DFT results

Crystal; Symmetry; Theory; Remark; K/μ; Longitudinal sound velocity [km/s]; Transverse sound velocity [km/s]; vm [km/s]; TD [K]; Minimum lattice thermal conductivity κ_min [W m⁻¹ K⁻¹]
Y2Cu3Si; Pmm2; r²SCAN; metallic, and in good metals electrons carry most of the heat; 2.51; 4.83; 2.46; 2.76; 311; 0.78